Al (space group Fm-3m), free-standing 0.69 nm thick (111) film, 3 atomic layers, with 7.3 F atoms/nm² adsorbed in an ordered layer on the top face, 300 K, current along [1-21] by RPBE on rescaled r2SCAN geometries (remark: not checked against measurements; partly reconstructed from the ideal cut) => ratio to the clean film's ballistic conductance (along the same crystal direction) 1.12
a-InGaZnO4 functionalized with OH at 6.9 groups/nm², Ga atom (in C2H7GaNO; bonded to O and N, and to 2 O of the surface) of the adsorbed product of the step O-Ga(NMe2)2* + H2O → O-Ga(NMe2)(OH)* + HNMe2 (earlier: Ga(NMe2)3 monomer binds at O-H and loses NMe2 as HNMe2), adsorbed at an areal density of 0.86/nm² by HSE06 ΔSCF on r2SCAN+rVV10 geometries (remark: its lab check passed, but had no case like this; one small patch, and a learned potential made the glass; the surface is metastable, as it has a lower form; the product may have lower forms) => core-level Ga 2p3/2 binding-energy shift (relative to the substrate's own line) 0.72 eV
WOCl4* → WOCl3* + Cl* on the Si-terminated tetragonal WSi2(112) surface with 3.2 N(CH3)2/nm² preadsorbed, in-plane cell area 1.24 nm² by harmonic transition-state theory on r2SCAN+rVV10//rev-vdW-DF2 (remark: the same calculation in rev-vdW-DF2 missed its lab check on clean surfaces' barriers; the layer rearranges into a higher form than its reference, and a lower one may exist; may be too fast, as any rise to the separated fragments isn't counted) => log10 of the forward rate constant in s⁻¹ (200 °C) 1.9, log10 of the forward rate constant in s⁻¹ (300 °C) 3.8, log10 of the forward rate constant in s⁻¹ (400 °C) 5.1
a-GaZnO (Ga:Zn = 1:1), Zn atom (bonded to 4 O at 1.91 to 2.08 Å), quenched structure 4, no defects by r²SCAN (remark: such values missed their lab check; a learned potential made the glass) => quadrupole coupling C_Q of ⁶⁷Zn 22.7 MHz, field-gradient asymmetry η 0.30